Computed values

We ran r²SCAN on Cr at the Σ9 (114)[1-10] symmetric tilt grain boundary in bcc Mo (substituting for Mo 1.3 Å from the boundary plane, one solute atom per 0.84 nm²) (remark: this method missed its lab check) and found that its solute binding energy relative to a substitutional site in bulk Mo, negative if bound is -0.20 eV.